When monoclinic HgCd5Se3Te3 (Cm) is calculated with WC, the calculated bandgap is 0.00 eV.
When CsScSeTe (Pmm2) is calculated with PBEsol, the formation enthalpy is -1.15 eV atom⁻¹.